When Si: the Si(001) surface with 2 Cl and 2 H added, structure d052fe is calculated with PBEsol, the total energy change from the initial state is -1.53 eV.